First-principles data

[DFT (PBE)] Sr₂TiHfO₆ (P4/mmm): E_f = -3.2 eV per atom
[DFT-LDA] HfSSe (P3m1): E_f = -1.5 eV per atom
[SCAN] Sn2ZrTiO6 (R3m) (remark: doubtful: it includes the strain energy of another functional's geometry): E_f = -2.6 eV per atom
[r2SCAN+rVV10] WMoO₆ (P2₁) (remark: doubtful: it includes the strain energy of another functional's geometry): E_f = -2.2 eV per atom
[DFT (PBE)] W₃MoO₁₂ (P4) (remark: doubtful: it includes the strain energy of another functional's geometry): E_f = -2.1 eV per atom
[PET-OMat-S+D3(BJ) (machine-learned potential)] CuBS₂ (I4̄2d): E_f = -0.5 eV per atom
[r2SCAN meta-GGA] Hg6ZnS7 (I-4m2) (remark: doubtful: it includes the strain energy of another functional's geometry): E_f = -0.3 eV per atom
[SevenNet-l3i5 (machine-learned potential)] BaSrTiNbO6 (F-43m): E_f = -2.9 eV per atom
[DFT-LDA] Cs₃RbLi₂In₂Cl₁₂ (R3m) (remark: doubtful: it includes the strain energy of another functional's geometry): E_f = -1.9 eV per atom
[DFT (PBEsol)] YLuTa₂O₈ (P2): E_f = -3.4 eV per atom
[DFT (PBE)] ScGaN₂ (R3̄m): E_f = -1.0 eV per atom
[MACE-MPA-0 (machine-learned potential)] Ba₂NbSnO₆ (P4/mmm): E_f = -2.6 eV per atom